DFT results

Ac2CdO4 (space group I4/mmm) by LDA -> theoretical direct band gap 2.611 eV
O2Ti-II, -1.5% biaxial strain in the (001) plane, other dimensions held by r²SCAN -> total (electronic + ionic) dielectric constant 54 [experimental value: unstrained O2Ti (rutile, P42/mnm): static permittivity = 85 (ceramic)]
C2InSiV4 (space group P-6m2) by HSE06 -> formation energy -0.6 eV per atom
CsKPdO2 (space group C2/m) by PBEsol -> theoretical E_gap 1.1 eV
CPb3 (space group P3m1) by r²SCAN -> electronic DOS in a window of about ±0.4 eV centered on the Fermi energy 0.378 states/eV per atom
Al2CS (space group P-4m2) by LDA (remark: doubtful: it includes the strain energy of another functional's geometry) -> formation energy -0.6 eV per atom
AlMo4W3 (space group Pmmm) by HSE06 -> electronic DOS in a window of about ±0.2 eV centered on the Fermi energy 0.631 states/eV per atom
Au3CdY4 (space group P4/mmm), on the lattice of Y4Au3Zn by PET-MAD-S 1.6 (machine-learned potential) -> lowest zone-center optical phonon frequency (negative if imaginary) 39.82 cm^-1
AsKSr (space group F-43m) by HSE06 -> m_e* 0.21 m_0
Ag5AuCa2Ga4 (space group Immm) by r²SCAN -> electronic DOS in a window of about ±0.4 eV centered on the Fermi energy 0.338 states/eV per atom, highest Gamma-point phonon wavenumber of the calculated cell 227.5 cm^-1, energy relative to the composition-weighted average of CaAg3Ga2 and CaAu3Ga2 in their Cmmm forms -5.071 meV per atom
NiPbO3 (space group R3c) by PET-OMat-S (machine-learned potential) (remark: doubtful: it relaxed to a cell whose proportions differ from the given one's by over 8%) -> lowest zone-center optical phonon frequency (negative if imaginary) 115.3 cm^-1
CdZnSnSe4 (space group I-4), +2% biaxial strain in the (001) plane by PBEsol+D3(BJ) -> theoretical direct band gap 0.771 eV